Within HSE06 + spin-orbit coupling, the InₓGa₁₋ₓP (x = 0.3125)/Si₁₋ₓGeₓ (x = 0.875) heterojunction, (110) orientation, at the in-plane lattice constant of GaAs (remark: this method failed a lab check: barrier for electrons) is found to have a band offset CBM(Si₀.₁₂₅Ge₀.₈₇₅) − CBM(In₀.₃₁₂₅Ga₀.₆₈₇₅P) of -0.271 eV. Within a dielectric-dependent hybrid + spin-orbit coupling, the LaGaₓSc₁₋ₓO₃ (x = 0.5)/CaZrₓSn₁₋ₓO₃ (x = 0.25) heterojunction, (001) orientation, at the in-plane lattice constant of LaGa₀.₅Sc₀.₅O₃ is found to have a band offset VBM(LaGa₀.₅Sc₀.₅O₃) − VBM(CaZr₀.₂₅Sn₀.₇₅O₃) of 0.899 eV, a calculated band gap of LaGa₀.₅Sc₀.₅O₃ of 6.556 eV and a calculated band gap of CaZr₀.₂₅Sn₀.₇₅O₃ of 5.736 eV. Within r2SCAN+rVV10, Ti₂AlN(101̄0) [P6₃/mmc]/CdSe(110) [F4̄3m] is found to have a d_min (film–substrate) of 2.43 Å and an interface dipole barrier of -0.34 eV. Within HSE06 + spin-orbit coupling, the ZnₓCd₁₋ₓS (x = 0.5)/Ge heterojunction, (110) orientation, at the in-plane lattice constant of GaAs (remark: this method failed a lab check: barrier for electrons) is found to have a band offset CBM(Ge) − CBM(Zn₀.₅Cd₀.₅S) of 0.203 eV. Ir(111) on WO3(−101) (monoclinic tungsten trioxide structure) was studied in r2SCAN+rVV10 with HSE06 band edges, where its Schottky barrier height for electrons equals 0.10 eV. Within DFT-r2SCAN, WSi₂ on Si(111), with Ag segregated at the interface is found to have an interface energy of 1.77 J m-2. Within r2SCAN with HSE06 band edges, Fe₃Ge on ZnO(101̄0) (remark: this method failed its lab check) is found to have a Schottky barrier height for electrons of -0.12 eV and a Schottky barrier height for holes of 2.62 eV. PbTiO₃(210) [P4mm]/RuSe₂(100) [Pa3̄] was studied in r2SCAN+rVV10, where its work per unit area to separate the interface into two free surfaces equals 1.02 J m-2, its d_min (film–substrate) equals 2.11 Å and its interface dipole barrier equals -0.03 eV. C2/m CuAl(001) on P4mm BaTiO3(100) was studied in r2SCAN+rVV10, where its d_min (film–substrate) equals 1.85 Å and its interface dipole barrier equals -0.31 eV. the a-HfO₂–largely disordered NiTa interface was studied in DFT-r2SCAN (remark: a learned potential made the glass), where its Φm of the separated electrode equals 4.070 eV and its unrelaxed work of separation equals 3.800 J m-2. Within a dielectric-dependent hybrid + spin-orbit coupling, β-Al0.75In0.25GaO3/β-Al0.75Ga1.25O3 on β-Al0.75In0.25GaO3(010) (remark: this method failed a lab check: barrier for holes) is found to have a band offset VBM(β-Al₀.₇₅In₀.₂₅GaO₃) − VBM(β-Al₀.₇₅Ga₁.₂₅O₃) of -0.008 eV. Within r2SCAN+rVV10 with HSE06 band edges, a ZrO₂(110) [Pca2₁]/AlSb(110) [F4̄3m] heterostructure is found to have a band offset VBM(ZrO₂) − VBM(AlSb) of -3.95 eV and a band offset CBM(ZrO₂) − CBM(AlSb) of 0.00 eV. the a-Al₂O₃–Ta₃Zr interface was studied in DFT-r2SCAN (remark: a learned potential made the glass; this method failed a lab check: effective work function on HfO₂), where its gate electrode EWF equals 3.751 eV. Within r2SCAN+rVV10 with HSE06 band edges, Fd-3m Lu2Sn2O7(110) on P-4m2 InGaP2(100) [zincblende (110)] is found to have a band offset VBM(Lu₂Sn₂O₇) − VBM(InGaP₂) of -2.37 eV and a band offset CBM(Lu₂Sn₂O₇) − CBM(InGaP₂) of 0.30 eV. Measurements on the interface of Si with Si0.5Ge0.5 find a conduction band offset of 30 meV (Si0.5Ge0.5's edge is the higher, film, strained, on unstrained Si (y = 0), error 60 meV, in situ x-ray photoemission) and a valence band offset of 240 meV (Si0.5Ge0.5's edge is the higher, film, strained, on Si0.75Ge0.25 buffer, error 60 meV, in situ x-ray photoemission). Within HSE06 + spin-orbit coupling, Si/Si0.5Ge0.5 on Si0.75Ge0.25(001) is found to have a band offset CBM(Si₀.₅Ge₀.₅) − CBM(Si) of 0.338 eV, a band offset VBM(Si) − VBM(Si₀.₅Ge₀.₅) of -0.397 eV, a calculated band gap of Si of 0.961 eV and a calculated band gap of Si₀.₅Ge₀.₅ of 0.902 eV. Pm-3m CoGa(110) on R-3m AgScO2(0001) was studied in r2SCAN+rVV10 with HSE06 band edges (remark: this method failed a lab check: a barrier's change between two metals on one substrate), where its Schottky barrier height for electrons equals 2.93 eV and its Schottky barrier height for holes equals 0.59 eV.